Task: estimate the transition-state theory on r2SCAN+rVV10 result for the reaction Et2S → C2H5S* + C2H5* (Et2S = diethyl sulfide) on clean TiN(100) (1.16 nm² surface unit cell, gas-phase pressure of 10 Pa) (remark: this method missed its lab check on sticking probabilities).
Answer: Arrhenius activation energy of the surface reaction starting from the adsorbed state at 250 °C 1.01 eV, log10 of the pre-exponential factor for the reaction from the adsorbed state in s⁻¹ at 250 °C 14.3, log10 k_fwd (k_fwd in s⁻¹, adsorbed reactant) at 250 °C 4.5, log10 of the reverse rate constant in s⁻¹ at 250 °C -2.1 and log10(forward TOF / s⁻¹) at 250 °C, without the back reaction 1.5

Task: estimate the PBE0-D3(BJ) result for the gas-phase reaction Pb(OiPr)2 → PbH(OiPr) + Me2CO.
Answer: imaginary frequency of the transition state (absolute value) 563 cm-1, d(C-H) of the breaking bond in the transition state 1.782 Å, d(Pb-O) of the breaking bond in the transition state 2.358 Å and Pb-H distance of the forming bond at the TS 1.938 Å